Computed values

LaMo2O8Rb (P4/nnc, #126), Ba on the Rb site, 1 of 4 replaced by DFT (PBEsol) => substitution energy E_sub -0.97 eV
AgSSrTe2Y (Cmcm, #63), (010) surface plane, film thickness 21.4 Å by HISS => E_vac − E_CBM 2.13 eV
PbSSeSn (P21/m, #11) by HSE12s => calculated bandgap energy 0.89 eV
Fe2CoGe (F-43m), Ti substituting for Ge, 1 in 8 by MACE-MPA-0 (machine-learned potential) => substitution energy E_sub -0.42 eV